Computed values

Calculations on Ag3Sn2Si3P6 (#217) with r2SCAN+SOC (remark: The undoped crystal's own electrons and holes change the coefficient by 10 μV/K or more up to 10¹⁸ per cm³ at 300 K, up to 10¹⁹ at 600 K and up to 10²⁰ at 900 K, and the second set's often at heavier doping and lower temperature too. Those values, of which some even have their sign reversed, hang on the gap, and on giving electrons and holes the same relaxation time. r2SCAN usually makes a gap too narrow. HSE06 gives these bands a gap of 0.49 eV) yield an intrinsic conductivity per unit relaxation time (σ/τ) at T = 300 K of 0.012 ×10¹⁸ per Ω m s, an intrinsic conductivity per unit relaxation time (σ/τ) at T = 600 K of 0.73 ×10¹⁸ per Ω m s and an intrinsic conductivity per unit relaxation time (σ/τ) at T = 900 K of 3.2 ×10¹⁸ per Ω m s. Calculations on holes in Y2RhSbO7 (#74) with HSE06+SOC yield an absolute Seebeck coefficient S(T = 900 K) at doping level N = 1e+18 cm⁻³ of 695 μV/K, an absolute Seebeck coefficient S(T = 900 K) at doping level N = 1e+19 cm⁻³ of 497 μV/K, an absolute Seebeck coefficient S(T = 900 K) at doping level N = 1e+20 cm⁻³ of 300 μV/K and an absolute Seebeck coefficient S(T = 900 K) at doping level N = 1e+21 cm⁻³ of 117 μV/K. Calculations on Sr3Te2Se (#164) (T = 600 K) with r2SCAN+rVV10 yield a cubic anharmonic force as a percentage of the harmonic force at classical thermal displacements of 28, a four-phonon scattering as a percentage of all scattering of heat-carrying phonons of 21 and a coherence contribution to lattice thermal conductivity in percent of 6. Calculations on 2H-AgFeO2 (P63/mmc) (at 600 K) with r2SCAN+U yield a heat-carrier mean free path (median) of 22 nm, a median velocity of the phonons responsible for heat conduction of 3.7 km s⁻¹ and a median lifetime of the phonons responsible for heat conduction of 5.1 ps. Calculations on electrons in HgGa2Se2 (R-3m) with HSE06+SOC yield an absolute Seebeck coefficient S(T = 900 K) at doping level N = 1e+18 cm⁻³ of -609 μV/K, an absolute Seebeck coefficient S(T = 900 K) at doping level N = 1e+19 cm⁻³ of -412 μV/K, an absolute Seebeck coefficient S(T = 900 K) at doping level N = 1e+20 cm⁻³ of -226 μV/K and an absolute Seebeck coefficient S(T = 900 K) at doping level N = 1e+21 cm⁻³ of -96 μV/K. Calculations on NiPt2Se6 (#12) (T = 600 K) with r2SCAN+rVV10 yield a phonon frequency below which 50% of the heat is carried of 51 cm⁻¹ and a phonon frequency below which 90% of the heat is carried of 101 cm⁻¹. With DFT (r2SCAN), we obtain for Ni3P (#63) a percentage lattice strain Δa/a at 1% volume dilatation of 0.38, a percent change in lattice parameter b per 1% change in volume of 0.31 and an axial strain εc (%) at a volume strain of 1% of 0.31. With HSE06+SOC, we obtain for electrons in Mg2ZnN2 (#12) a largest ratio of power factor to scattering time at 300 K of 2.0 ×10¹⁰ W/(m K² s), a largest ratio of power factor to scattering time at 600 K of 5.5 ×10¹⁰ W/(m K² s) and a largest ratio of power factor to scattering time at 900 K of 9.9 ×10¹⁰ W/(m K² s). Calculations on BiAs3S6 (P21/m) with r2SCAN+SOC (remark: The undoped crystal's own electrons and holes change the coefficient by 10 μV/K or more up to 10¹⁹ per cm³ at 900 K, and the second set's often at heavier doping and lower temperature too. Those values hang on the gap, and on giving electrons and holes the same relaxation time. r2SCAN usually makes a gap too narrow. HSE06 gives these bands a gap of 1.26 eV) yield a conductivity-to-relaxation-time ratio (undoped, most conductive direction, 600 K) of 0.0036 ×10¹⁸ per Ω m s, a conductivity-to-relaxation-time ratio (undoped, most conductive direction, 900 K) of 0.10 ×10¹⁸ per Ω m s, an electrical conductivity divided by relaxation time (undoped, second-best conducting axis, 600 K) of 0.0011 ×10¹⁸ per Ω m s, an electrical conductivity divided by relaxation time (undoped, second-best conducting axis, 900 K) of 0.026 ×10¹⁸ per Ω m s, an undoped electrical conductivity normalised by relaxation time τ (third principal axis, 600 K) of 0.00044 ×10¹⁸ per Ω m s and an undoped electrical conductivity normalised by relaxation time τ (third principal axis, 900 K) of 0.012 ×10¹⁸ per Ω m s. With DFT (r2SCAN), we obtain for LiSrC3O3N3 (#15) (T = 600 K) a heat-carrier mean free path (median) of 6.4 nm, a median velocity of the phonons responsible for heat conduction of 2.7 km s⁻¹ and a median lifetime of the phonons responsible for heat conduction of 1.9 ps. With DFT (r2SCAN), we obtain for KYb3F10 (#225) (T = 300 K) a cubic anharmonic force as a percentage of the harmonic force at classical thermal displacements of 18, a four-phonon scattering as a percentage of all scattering of heat-carrying phonons of 12 and a coherence contribution to lattice thermal conductivity in percent of 15. With HSE06+SOC, we obtain for electrons in LiGaMo2O8 (#2) (remark: The electrons are so heavy that they may hop rather than move in bands, which the calculation assumes) an absolute Seebeck coefficient S(T = 900 K) at doping level N = 1e+18 cm⁻³ of -802 μV/K, an absolute Seebeck coefficient S(T = 900 K) at doping level N = 1e+19 cm⁻³ of -604 μV/K, an absolute Seebeck coefficient S(T = 900 K) at doping level N = 1e+20 cm⁻³ of -405 μV/K and an absolute Seebeck coefficient S(T = 900 K) at doping level N = 1e+21 cm⁻³ of -203 μV/K. Calculations on GaSiS3 (#162) (T = 300 K) with r2SCAN+rVV10 yield a phonon thermal conductivity along the a axis of 4.4 W/(m K), a LTC along the b-axis of 4.4 W/(m K) and a κL,c of 1.7 W/(m K). Calculations on NiMn4O8 (C2/m) with r2SCAN+U and HSE06 yield a static k value of 11.6. With r2SCAN+U, we obtain for NiGa2O4 (#91) (T = 300 K) a phonon frequency below which 50% of the heat is carried of 68 cm⁻¹ and a phonon frequency below which 90% of the heat is carried of 140 cm⁻¹. With DFT (r2SCAN), we obtain for La2O3 (#167) a wavenumber of the most intense infrared band of 225 cm⁻¹, an intensity of the strongest IR band of 2513 km/mol, a total IR intensity of 4948 km/mol and a wavenumber of the highest-lying longitudinal polar phonon of 546 cm⁻¹.